DFT results

ScB12 on InGaP2(110)
functional: r2SCAN with HSE06 band edges
remark: this method failed its lab check
φ$_{Bn}$: 0.40 eV
φ$_{Bp}$: 1.34 eV

LaIr5 on InAlAs2(110)
functional: r2SCAN with HSE06 band edges
remark: this method failed its lab check
φ$_{Bn}$: 0.39 eV
φ$_{Bp}$: 0.97 eV

Nb$_{2}$AlC/GaAs(001) stack
functional: r2SCAN with HSE06 band edges
remark: this method failed its lab check
φ$_{Bn}$: 0.51 eV
φ$_{Bp}$: 0.71 eV

TiH$_{2}$/ZnS(110) stack
functional: r2SCAN with HSE06 band edges
remark: this method failed its lab check
φ$_{Bn}$: 1.21 eV
φ$_{Bp}$: 2.15 eV